Calculated properties

| compound | symmetry | functional | result |
|---|---|---|---|
| C$_{12}$H$_{8}$Cu$_{2}$N$_{4}$S$_{3}$ | P2/c, no. 13 | r²SCAN+rVV10 | C$_{44}$ 4.3 GPa; C$_{55}$ 8.8 GPa; C$_{66}$ 5.0 GPa; C$_{15}$ -4.9 GPa; C$_{25}$ -1.2 GPa; C$_{35}$ -1.8 GPa |
| PtAsP | P21/c | r²SCAN | C$_{11}$ 324 GPa; C$_{12}$ 75.1 GPa; C$_{13}$ 71.0 GPa; C$_{22}$ 372 GPa; C$_{23}$ 71.3 GPa; C$_{33}$ 336 GPa |
| BaIn$_{3}$Mg$_{3}$ | Pmmn, no. 59 | r²SCAN | C$_{11}$ 80.4 GPa; C$_{12}$ 28.6 GPa; C$_{13}$ 20.5 GPa; C$_{22}$ 56.2 GPa; C$_{23}$ 18.7 GPa; C$_{33}$ 84.2 GPa |
| CdMgSe$_{2}$ | Cm, no. 8 | r²SCAN+rVV10 | C$_{46}$ 5.6 GPa |